First-principles data

According to DFT-PBE, CoCuAl₃ intermetallic (space group P3m1) has a ΔEf of -0.4 eV/atom.